First-principles data

At the r2SCAN level, Cd2OSe (Cmc21) shows a formation energy of -0.90 eV/atom.

According to r²SCAN+rVV10, La₂USe₅ (Pnma, #62) has a me* of 2.00 m₀.

At the r2SCAN level, Sc₆Pb₅ (Ibam, #72) shows a (ρλ)_max (worst transport axis) of 42.9 ×10⁻¹⁶ Ω m².

At the r²SCAN shifted to the HSE06 gap level, Zn₄OF₆ (P4₂/nmc, #137) shows a long-wavelength refractive index of 1.61, a high-frequency dielectric constant ε∞ of 2.58, a real refractive index (589 nm) of 1.62, a double refraction at long wavelengths of 0.005, a birefringence value (Δn) at λ = 589 nm of 0.006 and a constringence of 66.